Computed values

Task: estimate the rev-vdW-DF2//r2SCAN+rVV10 result for the etch step *InCl2 + Cl2(g) → *InCl2-Cl + Cl (on 1 As and 1 In), where Cl is shared with In (Cl2 splitting its Cl-Cl bond; once the site has reacted with 2 Cl2) on clean In0.5Ga0.5As(110) surface (A = 1.46 nm² per surface cell) (remark: not checked against measurements; the alloy is an ordered stand-in).
Answer: reaction energy ΔE for the same dissociation step (most stable product found relative to the isolated reactants, possibly bonded differently than in the equation) -2.51 eV

Task: estimate the HSE06-D3(BJ)//r2SCAN+rVV10 result for the etch step HCl(g) → Cl (on 1 Al) + H (on 1 O), with the surface's O-Al and O-Al parted (HCl splitting its H-Cl bond, starting over Al and O) on amorphous Al2O3 with a surface F coverage of 7.2 nm⁻² (1.11 nm² slab model) (remark: not checked against measurements; one patch of a glass that a learned potential made; other bonds change too; the surface is metastable, as it has a lower form).
Answer: ΔE of the same dissociation, separated reactants to lowest-energy product found, bonding not necessarily as in the equation -1.52 eV